DFT results

[DFT-PBE] In9ScLu2 [P-3m1], biaxial ε_∥ = -1.6%, (11-20) plane: average DOS within approximately ±0.4 eV of the Fermi level = 0.439 states/eV per atom, mean in-plane stress (negative in compression) = -1.561 GPa
[DFT-r2SCAN] GeSi5 [Cm], biaxial ε_∥ = +1.2%, (001) plane: longest Ge bond length in the first coordination shell = 2.433 Å, lattice strain Δd/d_0 of the (001) planes = -0.570 %
[PET-OMat-S (machine-learned potential)] NbTaC [P3m1], P3m1 ordered phase, 33% dissimilar pairs: formation energy = -0.57 eV atom⁻¹
[SevenNet-l3i5+D3(BJ) (machine-learned potential)] SnHf2GeO8 [Immm], +2.4% [100] uniaxial strain: energy relative to the unstrained structure = 6.553 meV/atom, σ (uniaxial, tension positive) = 7.360 GPa